{"compound": "ordered LaSb0.5As0.5", "space_group": "R-3m", "method": "rMS-RPBEl", "density of states N(E) averaged over approximately EF ± 0.2 eV [states/eV per atom]": 0.118}
{"compound": "Ba2IrZnN", "space_group": "P4/mmm", "system": "+2% uniaxial strain along [110], other dimensions held", "method": "rev-vdW-DF2", "density of states N(E) averaged over approximately EF ± 0.2 eV [states/eV per atom]": 0.506, "strain energy per atom [meV per atom]": 2.032, "uniaxial tensile stress (negative in compression) [GPa]": 1.258}
{"compound": "TiW", "space_group": "Cmmm", "method": "HSE", "density of states N(E) averaged over approximately EF ± 0.2 eV [states/eV per atom]": 1.039, "average Fermi velocity [10⁵ m/s]": 4.795}
{"compound": "HfZrSe2Te2", "space_group": "P-3m1", "system": "+1% biaxial strain in the (0001) plane", "method": "HSE12", "density of states N(E) averaged over approximately EF ± 0.2 eV [states/eV per atom]": 0.124}